First-principles data

According to DFT-LDA, the (11-20) surface plane of Al3Ag4 [R-3m] (7.2 Å film) has an electronic density of states near the Fermi level (within about 0.2 eV) of 0.323 states/eV per atom.

According to HSE06 hybrid DFT, a (110) film of Mg3PdZn (about 9 Å thick (on the ordered crystal's own axes), with Al for the outermost Mg) has an electronic density of states near the Fermi level (within about 0.2 eV) of 0.287 states/eV per atom.

According to DFT-LDA, the (110) surface plane of Al2Ag2Y [P4/nmm] (8.5 Å film) has an electronic density of states near the Fermi level (within about 0.2 eV) of 0.632 states/eV per atom.

According to SCAN+rVV10, the (110) surface of TiNbV [P4/nmm] (6.7 Å film) has an electronic density of states near the Fermi level (within about 0.2 eV) of 1.425 states/eV per atom.

According to HSE06 hybrid DFT, the (101) surface plane of PdCo2Ti2 [P4/mbm] (6.6 Å film) has an electronic density of states near the Fermi level (within about 0.2 eV) of 0.373 states/eV per atom.

At the r2SCAN meta-GGA level, the (110) surface plane of VHf4N4 [I4/m] (9.8 Å film) shows an electronic density of states near the Fermi level (within about 0.2 eV) of 0.445 states/eV per atom.

At the optB88-vdW level, TaMo2C [P63/mmc] shows an electronic density of states near the Fermi level (within about 0.2 eV) of 0.754 states/eV per atom.

According to r2SCAN meta-GGA, the (100) surface plane of PtCuCaGe2 [I-4m2] (8.4 Å film) has an electronic density of states near the Fermi level (within about 0.2 eV) of 0.449 states/eV per atom.

At the HSEsol level, the (110) surface plane of W8V [I4/mmm] (6.6 Å film) shows an electronic density of states near the Fermi level (within about 0.2 eV) of 0.692 states/eV per atom.

At the BEEF-vdW level, the (11-20) surface of Ti4CuGaN2 [P-6m2] (7.4 Å film) shows an electronic density of states near the Fermi level (within about 0.2 eV) of 0.693 states/eV per atom.

At the DFT (PBEsol) level, MgAuAg3 [Cmcm] shows an electronic density of states near the Fermi level (within about 0.2 eV) of 0.286 states/eV per atom, a G_VRH of 36.69 GPa, a Young's modulus E in the Hill approximation of 99.16 GPa, a Poisson's ratio (Voigt–Reuss–Hill average) of 0.351, a longitudinal wave speed c_L in a polycrystal of 3.860 km s⁻¹ and a transverse elastic wave velocity in the polycrystal of 1.848 km s⁻¹.

At the vdW-DF3-opt1 level, the (110) surface of YScPd2 [Fm-3m] (9.5 Å film) shows an electronic density of states near the Fermi level (within about 0.2 eV) of 0.734 states/eV per atom.